## ordered MoSe0.5S1.5 [P3m1, #156], Ni-on-Mo substitution, 1b site (1/3, 2/3, 0.49)
HSE06 hybrid DFT results
transition level ε(1+/0) measured from the VBM: 0.08 eV
transition level ε(1+/0) measured down from the CBM: 1.09 eV
transition level ε(0/1-) measured from the VBM: 0.76 eV
transition level ε(0/1-) measured down from the CBM: 0.41 eV

## ZnAgBa (0001) surface [P-6m2, #187], top layer Ba, then AgZn
r2SCAN meta-GGA results
WF: 2.42 eV

## CaxSr1−xSnO3 (x = 0.375) [Pnma, #62], randomly substituted solid solution
HSE06 hybrid DFT results
calculated electronic band gap: 3.75 eV

## CrAlSe3 (010) surface [Cmc2_1, #36], top layer Se, then Se and Al
r2SCAN+rVV10 results
vertical relaxation of surface selenium (negative towards the centre of the slab): 0.00 angstrom

## Pd2BaS4 [P2_1/m, #11], Ba–Pd exchange defect, charge: 0
r2SCAN meta-GGA results
remark: ends as another defect, in which an exchanged atom lies far from the site that it was given
ΔE for site exchange of a nearby atom pair: 1.87 eV

## LaV0.875Sc0.125O3 [P21/c], random alloy
r2SCAN+U results
ΔE_mix: 3.5 meV/atom
regular solution parameter Ω: 0.161 eV per shared site
calculated density: 6.40 g/cc
relative volume of mixing ΔV_mix/V_Vegard: 0.1 %

## HfAgCsTe3 [P2_1/m, #11], F-on-Te substitution, crystallographic site 2e at (0.75, 0.25, 0.43), synthesis conditions most favoring the defect
r2SCAN+rVV10 with HSE06 band edges results
remark: further charges may be stable
charge-state +1 formation energy (EF at the VB maximum): 1.11 eV
charge-state -1 formation energy (EF at the VB maximum): 2.49 eV

## Cr3Sr2As2O2 (114) surface [I4/mmm, #139], top layer a half-occupied layer of Cr, then SrAs
r2SCAN meta-GGA results
specific surface energy: 1.20 J/m^2